formula  symmetry  theory  remark  result
Ca1 Ni5  P6/mmm  r²SCAN  -  formation enthalpy -0.08 eV/atom
Be6 C5 Mo2  R-3m  r²SCAN  -  net magnetic moment μ 0.00 μB per atom
B2 Ga3 Nb1  P2/c  r²SCAN  -  mean atomic volume 14.7 Å^3/atom
lithium scandate  I4_1/amd  HSE  -  theoretical smallest direct gap 5.86 eV; ρ 3.43 g/cm3; energy relative to competing phases -62 meV atom⁻¹
Ba3 O5 Zr1  P4/ncc  r²SCAN  -  theoretical smallest direct gap 3.30 eV
B18 Cl32 Co3 N18 Ni4 V9  Cm  HSE  -  theoretical E_g 2.28 eV
B4 Be1 C4 Mg1(201)  Cm  r2SCAN+rVV10  may be polar  surface energy 2.41 J m⁻²
O1 Pb3 Se3 Sr1(212)  P4/mmm  r2SCAN+rVV10  perhaps lowered by a distortion  surface energy 0.16 J m⁻²
O3 S1 Sc1 Ta1  P-1  r2SCAN+rVV10  -  formation enthalpy -2.95 eV/atom
AgHg4SbSe3  P-43m  r2SCAN+rVV10  -  formation enthalpy -0.03 eV/atom
N6 Ta3 Ti1  Cm  r²SCAN  -  mean atomic volume 12.2 Å^3/atom
Al1 Mn2 Pt1  P4/mmm  r²SCAN  -  formation enthalpy -0.64 eV/atom